Relaxed structures from a DFT study of Pt on In's site in InP (F-43m)

They can include metastable forms, forms that only their symmetry keeps from distorting, and reference structures, such as a clean host or a free molecule. Many lattices were held, and may come from another functional. Learned potentials proposed many of the starting structures, and made any amorphous part.

A supercell with the defect (107 In, 108 P and 1 Pt atoms, charge +1, net moment 2 μB), relaxed in HSE06:
216
Lattice="0 0 17.7201 0 17.7203 0 -17.7203 0 0" pbc="T T T"
In -8.861 2.948 0.001
In -2.911 2.938 0.001
In -11.832 5.886 0
In -5.897 5.895 -0.001
In -0.004 5.922 0.002
In -14.765 8.86 0.002
In -8.858 8.863 -0.001
In -2.956 8.86 -0.001
In -17.718 11.799 0
In -11.824 11.827 0.001
In -14.806 14.783 0.013
In -8.86 14.771 0
In -11.818 17.715 0.006
P -1.277 16.364 1.343
P -16.408 1.362 1.413
P -10.341 1.474 1.475
P -4.411 1.477 1.461
P -13.331 4.394 1.475
P -7.379 4.423 1.473
P -1.475 4.441 1.477
P -16.242 7.387 1.478
P -10.343 7.371 1.471
P -4.433 7.384 1.474
P -13.285 10.334 1.475
P -1.477 10.333 1.476
P -7.372 10.354 1.469
P -16.239 13.27 1.478
P -10.341 13.298 1.474
P -4.38 13.336 1.462
P -13.31 16.247 1.475
P -7.379 16.248 1.472
In -8.86 0 2.949
In -2.883 0.036 2.903
In -5.898 2.954 2.95
In -8.858 5.903 2.95
In -5.907 8.866 2.949
In -8.857 11.821 2.949
In -2.946 11.82 2.946
In -17.677 14.78 2.939
In -5.89 14.779 2.941
In -14.805 17.713 2.937
In -11.819 2.947 2.951
In -0.019 2.964 2.956
In -14.769 5.91 2.953
In -2.96 5.914 2.956
In -11.808 8.858 2.952
In 0.001 8.861 2.956
In -14.755 11.802 2.961
In -11.82 14.769 2.952
P -13.315 1.473 4.409
P -7.377 1.475 4.42
P -1.466 1.483 4.442
P -16.24 4.424 4.424
P -10.34 4.425 4.424
P -4.43 4.431 4.429
P -13.287 7.382 4.428
P -7.384 7.385 4.424
P -1.476 7.385 4.429
P -16.242 10.335 4.431
P -10.33 10.34 4.425
P -4.426 10.347 4.422
P -13.287 13.289 4.432
P -7.371 13.303 4.418
P -1.468 13.317 4.403
P -16.239 16.243 4.446
P -10.34 16.246 4.422
P -4.376 16.258 4.38
In -17.717 -0.001 5.918
In -11.824 -0.001 5.894
In -5.882 0.004 5.879
In -14.767 2.951 5.909
In -8.859 2.95 5.902
In -2.959 2.96 5.912
In -11.811 5.904 5.906
In -5.91 5.91 5.906
In -0.004 5.904 5.904
In -14.764 8.858 5.909
In -8.858 8.862 5.904
In -2.953 8.866 5.904
In -17.715 11.826 5.894
In -11.807 11.813 5.908
In -5.905 11.819 5.901
In -14.756 14.761 5.916
In -8.857 14.771 5.899
In -2.945 14.774 5.899
P -16.241 1.478 7.388
P -10.342 1.472 7.375
P -4.43 1.475 7.381
P -13.29 4.427 7.384
P -7.386 4.428 7.381
P -1.476 4.431 7.384
P -16.244 7.379 7.382
P -10.336 7.383 7.382
P -4.43 7.387 7.38
P -13.287 10.338 7.384
P -7.381 10.342 7.378
P -1.473 10.346 7.374
P -16.242 13.29 7.385
P -10.331 13.296 7.38
P -4.426 13.299 7.373
P -13.286 16.245 7.385
P -1.476 16.244 7.386
P -7.371 16.252 7.366
In -14.765 -0.002 8.86
In -8.859 0.001 8.858
In -2.955 0 8.859
In -11.812 2.949 8.861
In -5.912 2.952 8.861
In -0.001 2.954 8.86
In -14.767 5.904 8.863
In -8.862 5.906 8.86
In -2.957 5.909 8.86
In -11.812 8.859 8.861
In -5.909 8.862 8.857
In -0.002 8.863 8.858
In -14.764 11.813 8.863
In -8.858 11.816 8.858
In -2.953 11.817 8.854
In -11.809 14.769 8.862
In -5.907 14.771 8.854
In 0.001 14.765 8.859
P -13.293 1.473 10.342
P -7.381 1.472 10.346
P -1.48 1.478 10.333
P -16.246 4.426 10.341
P -10.338 4.426 10.339
P -4.433 4.429 10.337
P -13.29 7.382 10.339
P -7.385 7.384 10.336
P -1.475 7.379 10.339
P -16.244 10.339 10.341
P -10.336 10.339 10.337
P -4.43 10.34 10.332
P -13.289 13.294 10.34
P -7.384 13.297 10.334
P -1.477 13.291 10.335
P -16.243 16.242 10.333
P -4.433 16.246 10.335
P -10.345 16.25 10.35
In -11.836 0 11.837
In -5.896 0 11.825
In -8.865 2.949 11.819
In -14.767 2.953 11.814
In -2.956 2.952 11.811
In -11.814 5.904 11.816
In -5.911 5.905 11.814
In -0.001 5.9 11.82
In -14.767 8.858 11.816
In -8.863 8.859 11.814
In -2.957 8.859 11.81
In -11.812 11.815 11.816
In -5.911 11.814 11.81
In -0.004 11.817 11.816
In -14.771 14.768 11.813
In -8.86 14.771 11.817
In -2.961 14.764 11.806
In -0.004 17.717 11.8
P -16.259 1.472 13.29
P -10.347 1.472 13.301
P -4.406 1.475 13.31
P -13.295 4.425 13.295
P -7.384 4.424 13.295
P -1.482 4.416 13.305
P -16.246 7.38 13.293
P -10.338 7.381 13.294
P -4.433 7.383 13.29
P -13.29 10.337 13.294
P -7.387 10.339 13.291
P -1.477 10.334 13.287
P -16.242 13.297 13.298
P -10.342 13.297 13.296
P -4.431 13.29 13.288
P -13.336 16.248 13.332
P -7.38 16.247 13.296
P -1.477 16.242 13.28
In -14.835 0.01 14.811
In -8.861 -0.001 14.772
In -2.912 -0.001 14.783
In -17.715 2.945 14.778
In -11.829 2.947 14.773
In -5.902 2.95 14.769
In -14.766 5.908 14.766
In -8.865 5.901 14.771
In -2.957 5.909 14.767
In -11.812 8.86 14.77
In -5.913 8.858 14.767
In -0.002 8.859 14.765
In -14.768 11.812 14.77
In -8.86 11.818 14.77
In -2.962 11.804 14.757
In -11.821 14.77 14.774
In -5.9 14.77 14.766
In -0.025 14.763 14.758
P -7.38 1.476 16.244
P -16.257 4.433 16.248
P -10.347 4.419 16.248
P -4.406 4.409 16.245
P -13.292 7.379 16.247
P -7.382 7.374 16.247
P -1.48 7.387 16.241
P -16.241 10.331 16.241
P -10.342 10.346 16.248
P -4.432 10.337 16.244
P -13.318 13.312 16.248
P -7.378 13.299 16.245
P -1.469 13.272 16.235
P -10.342 16.246 16.247
P -4.413 16.256 16.242
P -1.35 1.369 16.35
P -13.319 1.462 16.261
P -16.418 16.305 16.367
Pt -17.695 0.013 17.711
In -5.903 0.002 17.717
In -14.829 2.918 17.714
In -5.884 11.839 17.715
In -2.889 14.809 17.682

A supercell with the defect (107 In, 108 P and 1 Pt atoms, charge +1), relaxed in HSE06:
216
Lattice="0 0 17.7201 0 17.7203 0 -17.7203 0 0" pbc="T T T"
In -5.91 0.007 0.003
In -8.862 2.949 0.002
In -5.932 5.926 0.006
In -0.008 5.936 0.002
In -14.76 8.856 0.003
In -8.864 8.863 0.003
In -2.959 8.861 0.002
In -17.707 11.781 0.011
In -11.799 11.801 0.011
In -14.727 14.687 0.04
In -8.857 14.768 0.004
In -11.809 17.706 0.009
P -16.441 1.31 1.274
P -1.233 16.348 1.301
P -10.338 1.47 1.477
P -4.42 1.492 1.457
P -13.341 4.383 1.465
P -7.384 4.424 1.478
P -1.499 4.47 1.47
P -16.242 7.39 1.481
P -10.345 7.362 1.472
P -4.441 7.391 1.478
P -13.274 10.319 1.481
P -1.478 10.325 1.483
P -7.372 10.351 1.473
P -16.214 13.224 1.496
P -10.329 13.288 1.481
P -4.381 13.33 1.471
P -13.277 16.217 1.477
P -7.379 16.247 1.476
In -2.865 0.022 2.847
In -11.832 2.935 2.944
In -0.045 2.924 2.871
In -14.776 5.897 2.949
In -17.671 14.756 2.906
In -5.89 14.779 2.946
In -14.839 17.681 2.862
In -5.904 2.952 2.957
In -8.865 5.894 2.956
In -2.969 5.93 2.97
In -11.806 8.842 2.96
In -5.91 8.867 2.958
In 0.002 8.858 2.962
In -14.741 11.77 2.983
In -8.851 11.817 2.959
In -2.944 11.815 2.952
In -11.8 14.755 2.97
In -8.858 17.717 2.955
P -13.353 1.448 4.365
P -7.378 1.472 4.427
P -1.465 1.47 4.41
P -16.263 4.381 4.375
P -10.353 4.412 4.423
P -4.432 4.43 4.432
P -13.295 7.366 4.429
P -7.388 7.379 4.427
P -1.477 7.387 4.44
P -16.242 10.321 4.449
P -10.331 10.333 4.43
P -4.426 10.346 4.43
P -13.281 13.28 4.44
P -7.368 13.303 4.426
P -1.462 13.314 4.398
P -16.244 16.231 4.42
P -10.332 16.244 4.435
P -4.361 16.266 4.36
In -5.869 0 5.873
In -14.781 2.934 5.883
In -8.868 2.944 5.906
In -2.953 2.949 5.897
In -11.818 5.893 5.909
In -5.912 5.907 5.909
In -0.006 5.877 5.885
In -14.766 8.841 5.919
In -8.859 8.857 5.91
In -2.952 8.869 5.915
In -17.714 11.828 5.897
In -11.805 11.807 5.917
In -5.901 11.822 5.91
In -14.76 14.761 5.907
In -8.849 14.772 5.912
In -2.938 14.779 5.887
In -17.715 17.713 5.897
In -11.847 17.716 5.876
P -16.247 1.469 7.379
P -10.359 1.463 7.368
P -4.421 1.472 7.378
P -13.306 4.408 7.369
P -7.39 4.423 7.38
P -1.475 4.417 7.379
P -16.252 7.357 7.379
P -10.342 7.376 7.38
P -4.431 7.385 7.382
P -13.291 10.332 7.389
P -7.38 10.341 7.38
P -1.472 10.355 7.381
P -16.242 13.296 7.385
P -10.33 13.295 7.388
P -4.416 13.309 7.373
P -13.295 16.244 7.383
P -1.471 16.247 7.379
P -7.359 16.255 7.371
In -8.863 0 8.855
In -2.945 0 8.862
In -11.827 2.94 8.859
In -5.909 2.948 8.854
In -0.001 2.943 8.861
In -14.773 5.886 8.861
In -8.864 5.903 8.858
In -2.954 5.903 8.854
In -11.814 8.855 8.862
In -5.906 8.864 8.859
In 0 8.863 8.854
In -14.766 11.817 8.862
In -8.856 11.816 8.862
In -2.947 11.832 8.862
In -17.718 14.773 8.862
In -11.812 14.771 8.863
In -5.894 14.778 8.863
In -14.773 17.717 8.862
P -7.377 1.469 10.342
P -1.475 1.473 10.347
P -16.248 4.412 10.349
P -10.347 4.42 10.329
P -4.433 4.426 10.332
P -13.297 7.372 10.33
P -7.388 7.384 10.331
P -1.477 7.382 10.33
P -16.248 10.348 10.343
P -10.337 10.338 10.334
P -4.428 10.349 10.329
P -13.293 13.298 10.345
P -7.377 13.3 10.333
P -16.247 16.247 10.348
P -13.306 1.469 10.351
P -1.472 13.308 10.352
P -4.415 16.25 10.352
P -10.35 16.252 10.352
In -5.887 0.006 11.832
In 0 0.001 11.828
In -14.781 2.937 11.839
In -8.868 2.947 11.807
In -2.957 2.955 11.813
In -11.817 5.901 11.809
In -5.912 5.906 11.808
In -0.003 5.903 11.811
In -14.768 8.858 11.805
In -8.861 8.861 11.811
In -2.954 8.866 11.801
In -11.81 11.816 11.812
In -5.904 11.821 11.811
In 0.001 11.834 11.831
In -14.771 14.772 11.825
In -8.855 14.774 11.813
In -2.94 14.783 11.841
In -11.846 17.716 11.845
P -16.27 1.469 13.342
P -10.344 1.469 13.295
P -4.399 1.482 13.328
P -13.296 4.423 13.294
P -7.394 4.428 13.281
P -1.493 4.436 13.295
P -16.247 7.384 13.282
P -10.341 7.379 13.284
P -4.439 7.398 13.277
P -13.288 10.332 13.283
P -7.385 10.346 13.285
P -1.473 10.337 13.285
P -16.241 13.319 13.333
P -10.335 13.298 13.289
P -4.423 13.296 13.296
P -7.374 16.249 13.296
P -1.458 16.261 13.342
P -13.345 16.249 13.352
In -8.86 -0.002 14.77
In -2.905 0.03 14.836
In -11.82 2.947 14.766
In -5.917 2.959 14.762
In -0.019 2.981 14.789
In -14.762 5.918 14.756
In -8.869 5.903 14.765
In -2.966 5.929 14.757
In -11.81 8.859 14.765
In -5.915 8.866 14.764
In 0.001 8.859 14.762
In -14.761 11.801 14.768
In -8.855 11.822 14.767
In -2.957 11.803 14.759
In -11.813 14.766 14.772
In -5.896 14.775 14.769
In -0.003 14.785 14.836
In -14.844 17.712 14.865
P -7.384 1.478 16.242
P -10.344 4.419 16.245
P -16.259 4.459 16.239
P -4.47 4.474 16.221
P -13.288 7.38 16.244
P -7.398 7.392 16.238
P -1.485 7.394 16.236
P -16.236 10.323 16.24
P -10.33 10.337 16.24
P -4.432 10.339 16.245
P -13.27 13.264 16.238
P -7.373 13.301 16.246
P -10.334 16.24 16.245
P -13.297 1.462 16.259
P -1.463 13.258 16.253
P -4.412 16.26 16.256
P -1.421 1.516 16.419
P -16.32 16.254 16.517
Pt -0.046 0.019 17.567
In -14.827 2.925 17.671
In -3.008 3.041 17.716
In -11.835 5.88 17.716
In -5.885 11.837 17.718
In -2.895 14.793 17.684
